Computed values

interstitial C near the interface of Al2O3 on 4H-SiC(0001) (1.7 Å into the amorphous Al2O3 from interface 2, the C face, (000-1), of 4H-SiC against Al2O3, bonded to 1 Al + 2 O at charge 0, bonded to 2 Al + 1 O at charge -4) was studied in hybrid DFT (HSE06) (remark: one site in one model), where its net magnetic moment (spin only) in charge state 0 equals 0.00 μ_B, its d(C–O), shortest bond of the C atom, q = 0 equals 1.261 Å and its IAO-based partial atomic charge on C at total charge 0 equals 0.29 e.

the reactant complex of the gas-phase protolysis Ta(NH2)3Br2 + NH3 → Ta(NH2)4Br + HBr (singlet) was studied in ωB97X-D3(BJ), where its entropy difference ΔS vs. free reactants (298 K, 1 bar) equals -141.8 J/(mol K) and its total Hirshfeld charge of the reactant 1 fragment equals -0.24 e.